Simulation summary

When hydrogen at an interstitial site (H_i) in theta-Al2O3 (total spin moment of 0 μB in the +1 charge state and 1 μB in the 0 charge state) is calculated with DD-r²SCAN (remark: one charge is never the lowest (negative U)), the (+/0) CTL above the VBM is 6.56 eV and the donor ionization energy (+/0) is 2.09 eV.
We ran PBEsol on r²SCAN geometries on an extra Mo in BPSG doped at 3 B and 2 P per 14 Si (ground-state site in each structural model, averaged over models) (remark: not checked against measurements; the glass is a bond-switching model) and found that its (3+/2+) CTL above the VBM is 0.40 eV and its (2+/0) CTL above the VBM is 1.59 eV.
We ran HSE06 on the fluorine–yttrium complex (FO–YHf) in monoclinic HfO2 (charge-state-specific ground-state geometry) (remark: not checked against measurements) and found that its (+/0) CTL above the VBM is 0.25 eV, its pressure dependence of the (+1/0) level above EV, d(ET − EV)/dP is 0 meV/GPa and its pressure derivative of the (+1/0) level depth below the conduction-band minimum is 0 meV/GPa.
We ran DD-PBE0 on r²SCAN geometries on an interstitial Ir atom in a-SiO2 with an OH:Si ratio of 1:6 (ground-state site in each structural model, averaged over models) (remark: not checked against measurements; the glass is a bond-switching model; this method may prefer other sites) and found that its (2+/+) CTL above the VBM is 4.45 eV and its (+/0) CTL above the VBM is 5.27 eV.
When Ti on Ge's site in Ge4SeS3 (P-1) (an ordered alloy, on the 2i site with 3 S neighbours at a mean 2.44 Å) is calculated with G₀W₀@r²SCAN + r²SCAN+rVV10 relaxation energies (remark: less sure for a partly filled d or f shell; a charge may not be stable; not converged with the cell's size; not checked against measurements), the (2+/+) CTL above the VBM is 0.18 eV.
When interstitial Pt in a-SiN:H with 20 at.% H (ground-state site in each structural model, averaged over models) is calculated with PBEsol on r²SCAN geometries (remark: not checked against measurements; the glass is a bond-switching model; charge or spin leaves the guest in some cells), the acceptor ionization energy (0/-) is 2.81 eV.
When a vacancy of Cd next to a vacancy of Te in zinc-blende CdTe (F-43m) (in its lowest form at each charge) is calculated with HSE06 (remark: not checked against measurements), the (2+/0) CTL above the VBM is 0.11 eV, the pressure dependence of the (+2/0) level above EV, d(ET − EV)/dP is -97 meV/GPa and the pressure derivative of the (+2/0) level depth below the conduction-band minimum is 183 meV/GPa.
When Fe_Pd point defect in a free-standing Cairo-pentagonal PdSe2 monolayer is calculated with r²SCAN+rVV10 + SOC (remark: such values missed their lab check), the (+/0) CTL above the VBM is -0.14 eV, the donor ionization energy (+/0) is 1.74 eV, the vacuum-referenced (+1/0) charge transition level is -5.74 eV, the acceptor ionization energy (0/-) is 1.78 eV, the (0/-) CTL below the CBM is -0.18 eV and the vacuum-referenced (0/-1) charge transition level is -3.82 eV.
We ran HSE06 on Nb interstitial inside the layer of free-standing monolayer 2H-WS2 (remark: the same atoms are lower as another defect; such values missed their lab check) and found that its (+/0) CTL above the VBM is 0.40 eV, its donor ionization energy (+/0) is 1.96 eV, its vacuum-referenced (+1/0) charge transition level is -5.71 eV, its acceptor ionization energy (0/-) is 1.39 eV, its (0/-) CTL below the CBM is 0.97 eV and its vacuum-referenced (0/-1) charge transition level is -4.73 eV.
When a palladium-for-scandium substitution (PdSc) in monoclinic ordered Sc0.125Al0.875N (Cm, monoclinic) (ordered alloy) is calculated with r²SCAN with HSE06 band edges (remark: less sure for a partly filled d or f shell; a charge may not be stable; an unsure finite-size correction; the carriers may be the host's own; the host's gap may be too narrow), the (3+/2+) CTL above the VBM is 0.23 eV and the (3+/2+) CTL below the CBM is 5.12 eV.
We ran HSE06 on cobalt at an interstitial site (Co_i) in orthorhombic Si2CN4 (Aea2, orthorhombic) (remark: a lower state may be missing; less sure for a partly filled d or f shell; the carriers may be the host's own; a charge may not be stable; the host's gap may be too narrow; this method missed its lab check) and found that its (2-/3-) CTL above the VBM is 5.47 eV and its (2-/3-) CTL below the CBM is 0.31 eV.
We ran HSE06 on a technetium-for-silicon substitution (TcSi) in beta-Si3N4 (total spin moment of 1 μB in the +2 charge state and 2 μB in the +1 charge state) and found that its (2+/+) CTL above the VBM is 0.24 eV and its (2+/+) CTL below the CBM is 5.53 eV.
When the vacancy–hydrogen complex (V_C–H_i) in diamond (C) (total spin moment of 0 μB in the +1 charge state and 1 μB in the 0 charge state) is calculated with HISS (remark: may be a broken-symmetry spin state; this method missed its lab check), the (+/0) CTL above the VBM is 0.50 eV and the donor ionization energy (+/0) is 5.52 eV.
We ran r2SCAN on an added Sn atom in a-LaAlO3 (ground-state site in each structural model, averaged over models) (remark: not checked against measurements; a learned potential made the glass) and found that its (4+/2+) CTL above the VBM is 1.59 eV, its (2+/+) CTL above the VBM is 2.88 eV and its (+/0) CTL above the VBM is 2.90 eV.
We ran DD-r²SCAN on a silicon-for-yttrium substitution (SiY) in cubic Y2O3 (Y site with 6 O ligands, mean bond length 2.28 Å, net spin moment 1 μB when the charge is 0 and 0 μB when it is -1, metastable geometry at charge -1) (remark: one charge is never the lowest (negative U); the host itself traps this carrier about as well) and found that its acceptor ionization energy (0/-) is 6.43 eV and its (0/-) CTL below the CBM is 0.38 eV.
We ran r²SCAN with HSE06 band edges on a platinum-for-gallium substitution (PtGa) in luzonite-type Ga0.75Al0.25As (ordered alloy) (remark: spin-orbit coupling matters here, and is left out; less sure for a partly filled d or f shell; may be too deep) and found that its (+/0) CTL above the VBM is 0.34 eV, its donor ionization energy (+/0) is 1.33 eV, its acceptor ionization energy (0/-) is 0.81 eV and its (0/-) CTL below the CBM is 0.86 eV.
When Ag on Ga's site in GaAlSb2 (P-4m2) (an ordered alloy) is calculated with r²SCAN+rVV10 with HSE06 band edges (remark: spin-orbit coupling matters here, and is left out; less sure for a partly filled d or f shell), the (-/2-) CTL above the VBM is 0.44 eV and the (-/2-) CTL below the CBM is 0.65 eV.
When the tantalum–vacancy complex (TaHf–VO) in ordered Hf0.5Zr0.5O2 (Pc, monoclinic) (ordered phase of the alloy, minimum-energy defect configuration at each q) is calculated with r2SCAN (remark: its two charges lie on unlike sites or axes; not checked against measurements), the (3+/+) CTL above the VBM is 2.76 eV, the pressure dependence of the (+3/+1) level above EV, d(ET − EV)/dP is -16 meV/GPa and the pressure derivative of the (+3/+1) level depth below the conduction-band minimum is 29 meV/GPa.
We ran HSE06 on the hafnium–hydrogen complex (Hf_Ga–H_i) in β-Ga2O3 (C2/m, monoclinic) (charge-state-specific ground-state geometry) (remark: the pair may not be bound; not checked against measurements) and found that its (2+/0) CTL above the VBM is 3.85 eV, its pressure dependence of the (+2/0) level above EV, d(ET − EV)/dP is 2 meV/GPa and its pressure derivative of the (+2/0) level depth below the conduction-band minimum is 44 meV/GPa.
We ran HISS on Mo on Ti's site in rutile TiO2 (P42/mnm) (net spin 2 μB at charge 0 and 3 μB at charge -1, in a metastable form at charge 0) (remark: depends on the cell's size; this method missed its lab check) and found that its acceptor ionization energy (0/-) is 3.24 eV and its (0/-) CTL below the CBM is 0.91 eV.
We ran r²SCAN with HSE06 band edges + a polaron self-interaction correction on a sodium-for-aluminum substitution (NaAl) in monoclinic Al7BN8 (Cm, monoclinic) (ordered compound, not a random alloy, Wyckoff site 4b, 4 × N at d_avg = 1.90 Å) (remark: a lower state may be missing; the host's gap may be too narrow) and found that its (-/2-) CTL above the VBM is 2.30 eV and its (-/2-) CTL below the CBM is 2.78 eV.
We ran DD-r²SCAN on the calcium–vacancy complex (CaZr–VO) in baddeleyite (ZrO2) (charge-state-specific ground-state geometry) (remark: its two charges lie on unlike sites or axes; not checked against measurements) and found that its acceptor ionization energy (0/-) is 4.58 eV, its pressure dependence of the (0/-1) level above EV, d(ET − EV)/dP is 9 meV/GPa and its pressure derivative of the (0/-1) level depth below the conduction-band minimum is -7 meV/GPa.
When a tin-for-arsenic substitution (SnAs) in cubic ordered AlSb0.125As0.875 (F-43m, cubic) (site 24g of an ordered alloy, 4 Al neighbours, ⟨d⟩ = 2.47 Å) is calculated with r²SCAN with HSE06 band edges (remark: this method missed its lab check), the acceptor ionization energy (0/-) is 0.85 eV and the (0/-) CTL below the CBM is 0.80 eV.
We ran HISS on a bismuth-for-indium substitution (BiIn) in zinc-blende InP (total spin moment of 1 μB in the +1 charge state and 0 μB in the 0 charge state) (remark: this method missed its lab check) and found that its (+/0) CTL above the VBM is 0.95 eV and its donor ionization energy (+/0) is 0.78 eV.